[MACE-MPA-0 (machine-learned potential)] YGaAl4N6 (#8), under biaxial strain of +4.5% in the (100) plane: energy relative to the unstrained cell = 38.94 meV/atom, mean in-plane stress, positive in tension = 10.84 GPa